[r2SCAN+U] Na3V(SO4)3 [P-1, #2]: gap slope with pressure = 14.8 meV/GPa, calculated gap slope with log volume = -0.63 eV, calculated least direct gap slope with log volume = -0.63 eV, log moment slope with log volume = 0.01, hydrostatic bulk modulus = 42.7 GPa
[r2SCAN meta-GGA] CaMo2O7 [P2_1, #4]: gap slope with pressure = -2.1 meV/GPa, calculated gap slope with log volume = 0.05 eV, calculated least direct gap slope with log volume = 0.08 eV, hydrostatic bulk modulus = 22.0 GPa
[r2SCAN meta-GGA] AgCuHgGeS4 [I-4]: gap slope with pressure = 39.1 meV/GPa, calculated gap slope with log volume = -2.68 eV, calculated least direct gap slope with log volume = -2.68 eV, hydrostatic bulk modulus = 68.6 GPa
[r2SCAN+rVV10] C21H28Cl6O3 [P1, #1]: gap slope with pressure = 6.2 meV/GPa, calculated gap slope with log volume = -0.07 eV, calculated least direct gap slope with log volume = -0.17 eV, hydrostatic bulk modulus = 11.5 GPa